| formula | space group | system | functional | remark | S at carrier concentration 1e+18 cm⁻³ and T = 900 K [μV/K] | S at carrier concentration 1e+19 cm⁻³ and T = 900 K [μV/K] | S at carrier concentration 1e+20 cm⁻³ and T = 900 K [μV/K] | S at carrier concentration 1e+21 cm⁻³ and T = 900 K [μV/K] |
|---|---|---|---|---|---|---|---|---|
| AgCuZrTe3 | C2/m | electrons | r2SCAN with spin–orbit coupling | The undoped crystal's own electrons and holes change the coefficient by 10 μV/K or more up to 10¹⁸ per cm³ at 300 K, up to 10¹⁹ at 600 K and up to 10²⁰ at 900 K, and the second set's often at heavier doping and lower temperature too. Those values, of which some even have their sign reversed, hang on the gap, and on giving electrons and holes the same relaxation time. r2SCAN usually makes a gap too narrow. HSE06 gives these bands a gap of 0.54 eV | 19 | -24 | -210 | -88 |
| ScGaS$_{3}$ | Pnma, #62 | conduction electrons | HSE06 with spin–orbit coupling | - | -760 | -562 | -364 | -168 |